DFT results

zirconium carbide, (001) thin film, t ≈ 9 Å, outermost Zr atoms replaced with Ti / DFT-PBE / D(E) averaged from about 0.2 eV below to about 0.2 eV above EF: 0.155 states/eV per atom
(11-20) AlCu surface in P-6m2, film thickness 4.1 Å / DFT (r2SCAN) / D(E) averaged from about 0.2 eV below to about 0.2 eV above EF: 0.430 states/eV per atom
rock-salt TiN in Fm-3m / DFT-PBE / D(E) averaged from about 0.2 eV below to about 0.2 eV above EF: 0.426 states/eV per atom / mean Fermi speed: 7.017 10⁵ m/s
(100) Co2NiSi6 surface in Immm, film thickness 3.8 Å / DFT (LDA) / D(E) averaged from about 0.2 eV below to about 0.2 eV above EF: 0.536 states/eV per atom
K2Au3, (100) thin film, ~7 Å thick / r²SCAN+D4 (remark: doubtful) / D(E) averaged from about 0.2 eV below to about 0.2 eV above EF: 0.351 states/eV per atom
Sn2Si3C2Ge3 in Cm / DFT-PBE / D(E) averaged from about 0.2 eV below to about 0.2 eV above EF: 0.097 states/eV per atom
(111) gamma′-trinickel aluminide surface, film thickness 6.1 Å / DFT-PBEsol / D(E) averaged from about 0.2 eV below to about 0.2 eV above EF: 1.033 states/eV per atom / spin polarisation in the vicinity of the Fermi level: -43.05 % / largest on-site spin moment: 0.312 μB
(110) Co2PtPd surface in Pmmm, film thickness 6.5 Å / DFT-PBE / D(E) averaged from about 0.2 eV below to about 0.2 eV above EF: 1.153 states/eV per atom / spin polarisation in the vicinity of the Fermi level: -73.33 % / largest on-site spin moment: 2.027 μB
(11-20) delafossite PtCoO2 surface, film thickness 4.2 Å / DFT-PBE / D(E) averaged from about 0.2 eV below to about 0.2 eV above EF: 0.848 states/eV per atom
(11-20) CoNiCu surface in P3m1, film thickness 3.7 Å / DFT-PBEsol / D(E) averaged from about 0.2 eV below to about 0.2 eV above EF: 1.294 states/eV per atom / spin polarisation in the vicinity of the Fermi level: -73.14 % / largest on-site spin moment: 1.922 μB
(111) L12 ZrIr3 surface in Pm-3m, film thickness 4.6 Å / DFT-PBEsol / D(E) averaged from about 0.2 eV below to about 0.2 eV above EF: 0.744 states/eV per atom
(11-20) Ga2CO surface in P3m1, film thickness 10.0 Å / PBE+D3(BJ) (remark: doubtful) / D(E) averaged from about 0.2 eV below to about 0.2 eV above EF: 0.095 states/eV per atom
L12 AlFe3 in Pm-3m / DFT (LDA) / D(E) averaged from about 0.2 eV below to about 0.2 eV above EF: 0.475 states/eV per atom / mean Fermi speed: 3.121 10⁵ m/s / spin polarisation in the vicinity of the Fermi level: -47.74 % / largest on-site spin moment: 2.350 μB [experimental value: AlFe3 (ordered bcc, Fm-3m): ordered moment 2.14 μB (for Fe, Fe site with eight Fe neighbours)]
zirconium monobromide in R-3m, 2D slab, 1L / DFT-PBEsol (remark: doubtful) / D(E) averaged from about 0.2 eV below to about 0.2 eV above EF: 0.202 states/eV per atom
WC-type TaC in P-6m2, (11-20) surface, 9.1 Å film / DFT-PBEsol / D(E) averaged from about 0.2 eV below to about 0.2 eV above EF: 0.557 states/eV per atom
(110) CrAu4 surface in I4/m, film thickness 4.6 Å / DFT-PBE / D(E) averaged from about 0.2 eV below to about 0.2 eV above EF: 0.536 states/eV per atom / spin polarisation in the vicinity of the Fermi level: 45.13 % / largest on-site spin moment: 3.394 μB